Computed values

| Compound | System | Theory | Remark | Result |
|---|---|---|---|---|
| molybdenum at the Σ7 (21-30)[0001] symmetric tilt grain boundary in hcp ruthenium | one segregated atom for every 0.61 nm² of boundary | PBEsol | only its sign in r2SCAN was checked against measurements; the host has moments that may be an artifact | Rice-Wang change in work of separation per solute atom, solute left in its as-cleaved position (negative if embrittling) 0.27 eV |
| Ta substituting for Co at the Σ11 (113)[1-10] symmetric tilt grain boundary in fluorite CoSi2 | one solute atom per 0.94 nm² | RPBE | not checked against measurements; the fracture surfaces are metastable | ΔW_sep per solute atom (Rice-Wang), solute at the most stable site of either fracture surface, negative for embrittlement -0.69 eV |